Task: estimate the RPBE//rev-vdW-DF2 result for the reaction N2H4* → 2 NH2* on Ru(0001) precovered with 1.9 (EtCp) per nm² (supercell area of 1.59 nm²) (remark: any barrier to entering the layer is left out).
Answer: apparent activation barrier, referenced to the gas-phase reactant 0.44 eV

Q: What does r2SCAN-D4/SMD//B3LYP-D4 give for the aqueous cleavage of the Ge-H bond of Ge(SiH3)3-H (a cluster model of SiGe) by OH⁻ (3 further explicit waters, etchant at 1 mol/L, direct path with no adduct) (remark: this method missed its lab check; ωB97M-V's barriers for Ge and SiGe are far above those from measured etch rates)?
A: The overall free-energy barrier ΔG‡ (25 °C, largest climb from the reactants or any earlier minimum) is 113.0 kJ/mol and the base-10 logarithm of the per-bond Eyring rate in s⁻¹ at 25 °C and an etchant concentration of 1 mol L⁻¹ is -7.0.

Task: estimate the r2SCAN+rVV10//rev-vdW-DF2 result for Mo(NH3)(OH)* rearrangement to Mo(H2O)(NH2)* over Mo/N-terminated β-Mo2N(001) (remark: this method puts whole depositions too far uphill).
Answer: reaction energy relative to isolated adsorbed species, without coadsorbate interactions 0.37 eV

Task: estimate the PBEsol on rescaled r2SCAN geometries result for a free-standing 3.06 nm thick (100) film of Al3Sc [Pm-3m] (15 atomic layers, both faces Al-terminated) (remark: not checked against measurements).
Answer: excess energy with respect to bulk at 0 K with metallic aluminum as the reference for surplus atoms 0.091 eV per atom and excess energy per unit nominal surface area at 0 K with metallic aluminum as the reference for surplus atoms 1.32 J/m^2

Task: estimate the optB88-vdW//rev-vdW-DF2 result for the reaction cyclo[C(CHCH)CHCHCHCH]* + O* → cyclo[C(CHC)CHCHCHCH]* + OH* on Ir(111) (remark: the same calculation in rev-vdW-DF2 missed its lab check).
Answer: ETS − EIS, with the reactants adsorbed separately as the initial state 1.44 eV

Task: estimate the harmonic transition-state theory on rev-vdW-DF2 result for the reaction SiH2F* → SiHF* + H* on Si-terminated TaSi2(10-12) (remark: this method missed its lab check on barriers; the surface itself rearranges).
Answer: decadic logarithm of the forward rate coefficient in s⁻¹ at 200 °C 11.5, decadic logarithm of the forward rate coefficient in s⁻¹ at 300 °C 11.7, decadic logarithm of the forward rate coefficient in s⁻¹ at 400 °C 11.9 and log10 of the reverse rate coefficient in s⁻¹ per surface site at 300 °C, for unit coverages of the reacting species 8.5

Task: estimate the transition-state theory on optB88-vdW//r2SCAN+rVV10 result for MoO2Cl2 adsorbed on OH-passivated 4H-SiC(0001) (one Si–OH bond per topmost Si) (0.98 nm² slab cell, gas phase at 10 Pa) (remark: not checked against measurements; on the hexagonally stacked one of this polytype's two terraces).
Answer: log10 θeq of the intact molecule at 250 °C, neglecting reactions -8.6

Task: estimate the DFT-r2SCAN result for the H interstitial paired with the H interstitial in cubic BAs [#216] (charge 0, C3v symmetry, local vibrational mode: the highest of 6, mainly a stretch of B-H) (remark: the cell may be too small).
Answer: harmonic wavenumber 2621 cm^-1, harmonic mode frequency ω (64-site supercell, Brillouin zone sampled at one point) 2607 cm^-1, harmonic frequency with both H atoms of the defect replaced by D 1918 cm^-1 and harmonic frequency with ¹⁰B replacing one ¹¹B atom 1.18 Å from the defect's H 2630 cm^-1

Q: What does DFT-r2SCAN give for O_i in a-In-Ga-Zn-O (In:Ga:Zn = 2:1:3) (at a site where it rests at charge 0 as a peroxide ion, with O bonded to Ga at 1.91 Å, In at 2.38 Å, and O bonded to Zn at 2.01 Å, Zn at 2.02 Å, Zn at 2.15 Å) (remark: a learned potential made the glass; not checked against measurements, and a related check on crystals missed; the RPA puts such levels lower in energy; one site in one model; includes a lasting rearrangement of the glass)?
A: The charge-state transition level (0/−2) under the CBM is 0.63 eV.

Task: estimate the DFT-r2SCAN result for an O atom (bonded to 1 In, 1 Ga and 2 Zn; 3.23 Å from the defect) at an O vacancy (charge +2; the missing O was bonded to 4 Zn; nearest metals Zn at 2.0 Å, Zn at 2.1 Å, Zn at 2.2 Å, Zn at 2.8 Å and Zn at 3.3 Å) in amorphous InGaZnO_x (In/Ga/Zn molar ratio 1/1/4) (remark: such values missed their lab check; a learned potential made the glass; the sign means little, as η is near 1).
Answer: ¹⁷O C_Q 2.08 MHz and electric field gradient asymmetry parameter 0.99

Q: What does HSE06 ΔSCF on r2SCAN geometries give for an O atom (neighbours In at 2.13 Å (which has 6 O), In at 2.16 Å (6 O), In at 2.16 Å (6 O), In at 2.18 Å (6 O)) in amorphous ternary oxide containing indium and gallium in a mole ratio of 3 to 1 (no defects, quench #1) (remark: not checked against measurements; a learned potential made the glass)?
A: The ΔBE(O 1s) relative to the O mean in the defect-free film is 0.27 eV.

Task: estimate the r2SCAN+rVV10 result for HfCl4 adsorbed on bare diamond(100), with symmetric dimers (2×1) (coverage 0.99 per nm², intact) (remark: a lower magnetic state wasn't used).
Answer: adsorbate net charge from Bader analysis 0.27 e and adsorption-induced vacuum level shift 0.29 eV

Q: What does binary-encounter-Bethe (BEB) theory on Hartree-Fock orbitals with an ωB97M-V threshold give for gaseous SnFCl (name: chlorofluorotin) (remark: not checked against measurements)?
A: The 12 eV total electron ionisation (EI) cross-section is 0.202 Å², the 15 eV total electron ionisation (EI) cross-section is 1.10 Å², the 20 eV total electron ionisation (EI) cross-section is 2.88 Å², the 30 eV total electron ionisation (EI) cross-section is 5.30 Å², the 50 eV total electron ionisation (EI) cross-section is 7.18 Å² and the 70 eV total electron ionisation (EI) cross-section is 7.55 Å².

Task: estimate the DFT (LDA) result for Sn-substituted perovskite CaTiO3 (2 Sn on Ti sites per 8 formula units) (single stress-free SQS cell, P21, axes apc ≤ bpc ≤ cpc) (remark: not checked against measurements; the cell is polar, so this may be a frozen ferroelectric's response; includes local shifts around the defects).
Answer: ionic dipole moment per unit volume from formal charges 1.2 μC/cm2

Q: What does RPBE + defect scattering theory give for off-center Cl on Ti's site in Ti5Si3 [P63/mcm] (the 4d Ti site) (remark: not checked against measurements; only the initial slope, as a whole at.% may add far less)?
A: The average residual resistivity per at.% over crystal directions, dilute limit is 121 μΩ cm per at.%.

Q: What does ωB97M-V//ωB97X-D3(BJ) give for the Ir + NH3 dissociation channel of the isolated Ir(NH3) molecule (remark: not checked against measurements)?
A: The D_0 is 0.99 eV.